Task: estimate the DD-PBE0 on HSE06 geometries result for the F interstitial adjacent to O at the N position in gallium mononitride (charge +1, spin 1/2, about C1 symmetry, nucleus: Ga with 4 N at 1.94 to 1.95 Å, 1.95 Å from the atom with the most spin) (remark: this charge is never the stable one; the isotropic part lacks core polarization).
Answer: A_iso(⁶⁹Ga) -72.5 MHz and ⁶⁹Ga anisotropic hyperfine parameter b (A∥ = a + 2b) -1.69 MHz

Q: What does PBEsol on HSE06 geometries give for a vacancy on the Ga sublattice in beta-gallium sesquioxide (charge -1, spin 1, on the Ga site with 4 O at a mean 1.84 Å, about C2h symmetry, nucleus: Ga with 4 O at 1.82 to 1.88 Å, 3.24 Å from the atom with the most spin, mean of 4 alike) (remark: the isotropic part lacks core polarization)?
A: The A_iso(⁶⁹Ga) is -2.39 MHz and the ⁶⁹Ga anisotropic hyperfine parameter b (A∥ = a + 2b) is 0.19 MHz.